With r2SCAN, we obtain for a (110)-oriented surface of Ca2Zn7Al in P-4m2 a surface energy of 1.03 J/m^2.